Simulation summary

## NaRhS2 (P-3m1)
HSE06 results
cell parameter a: 3.583 angstrom
c-axis lattice parameter: 6.364 angstrom
density: 4.459 g/cm³
avg. NN distance rNN: 2.508 angstrom
smallest interatomic separation: 2.387 angstrom

## Al2PSb (#8), Sb-site As (site 1 of 3), 5.56% As doping
HSE06 results
cell parameter a: 13.59 angstrom
b: 4.100 angstrom
c-axis lattice parameter: 11.60 angstrom
⟨dNN⟩ (dopant site, 4-fold coordination): 2.471 angstrom
relative change in volume per atom: -0.679 %

## Nb3Te4 (P63/m), Se substituting for Te (6-fold site), 1 in 16
r2SCAN results
cell parameter a: 10.78 angstrom
c-axis lattice parameter: 3.629 angstrom
⟨dNN⟩ (dopant site, 6-fold coordination): 2.791 angstrom
relative change in volume per atom: -1.515 %

## chalcopyrite CdGeP2 (#122), Ge-site Fe, on 1 of 8 sublattice sites
r2SCAN results
cell parameter a: 5.735 angstrom
c-axis lattice parameter: 10.75 angstrom
⟨dNN⟩ (dopant site, 4-fold coordination): 2.156 angstrom
relative change in volume per atom: -1.575 %

## Cs2InCl5 (#123), Cl-site Br (6-fold site), on 1 of 20 sublattice sites
r2SCAN results
cell parameter a: 7.470 angstrom
c-axis lattice parameter: 5.252 angstrom
⟨dNN⟩ (dopant site, 2-fold coordination): 2.726 angstrom
relative change in volume per atom: 1.410 %

## MgLaAu2Zn2 (C2/m)
r2SCAN results
cell parameter a: 7.786 angstrom
b: 4.491 angstrom
c-axis lattice parameter: 7.022 angstrom
density: 9.304 g/cm³
avg. NN distance rNN: 2.768 angstrom
average distance between Mg and its 12 nearest neighbours: 2.953 angstrom

## LaCoNiAs2 (#67), As-site Ga (4-fold site), on 1 of 12 sublattice sites
r2SCAN results
cell parameter a: 5.952 angstrom
b: 5.951 angstrom
c-axis lattice parameter: 9.463 angstrom
⟨dNN⟩ (dopant site, 4-fold coordination): 2.418 angstrom
relative change in volume per atom: 0.010 %

## β-Ga2O3 (#12), Ga-site Se (6-fold site), on 1 of 16 sublattice sites
r2SCAN results
cell parameter a: 12.38 angstrom
b: 3.075 angstrom
c-axis lattice parameter: 5.865 angstrom
⟨dNN⟩ (dopant site, 6-fold coordination): 2.091 angstrom
relative change in volume per atom: 3.346 %

## HZnOF (#62), Zn-site Al, on 1 of 8 sublattice sites
r2SCAN results
cell parameter a: 10.36 angstrom
b: 3.137 angstrom
c-axis lattice parameter: 4.682 angstrom
⟨dNN⟩ (dopant site, 6-fold coordination): 1.875 angstrom

## IrNiGe2 (#26)
r2SCAN results
cell parameter a: 3.527 angstrom
b: 6.022 angstrom
c-axis lattice parameter: 5.453 angstrom
density: 11.36 g/cm³
avg. NN distance rNN: 2.390 angstrom
smallest interatomic separation: 2.359 angstrom

## InGa3Al2N6 (#157)
HSE06 results
cell parameter a: 5.569 angstrom
c-axis lattice parameter: 5.183 angstrom

## Ti6NbMoC4 (R3m)
r2SCAN results
cell parameter a: 6.079 angstrom
c-axis lattice parameter: 14.78 angstrom